Calculated properties

4H-SiC (space group P63mc), vacancy on Si's site, 4H polytype, quasi-cubic (k) Si site, charge +2, no free-carrier scattering, averaged over directions
functional: r²SCAN + T-matrix and Boltzmann transport
remark: this method missed its lab check on dopants that give free carriers; the defect's scattering is probably a little low; the change in the bonds probably reaches beyond the atoms calculated; rough, as its electronic state depends on the k-points; a lower structure may have been missed; this charge state may not be the stable one; sensitive to a small gap between the defect's levels
defect concentration for a 10% reduction in lattice thermal conductivity at 300 K: 2.7e+18 cm^-3
defect concentration for a 50% reduction in lattice thermal conductivity at 300 K: 3.7e+19 cm^-3

surface dissociation step Rh(CH2CHCH2)3* + * → Rh(CH2CHCH2)2(CH2CHCH)* + H* on Al/Rh-terminated RhAl(110)
functional: RPBE//rev-vdW-DF2
remark: this method puts whole depositions too far uphill
reaction energy E_rxn, non-interacting separate adsorbates: -0.46 eV